First-principles data

- hexafluorobutadiene (C4F6) adsorbate on a pristine Pd(111) surface, molecular adsorption, coverage 0.95 nm⁻²: vdW-DF2 shortest bond from adsorbate C to surface Pd 2.07 Å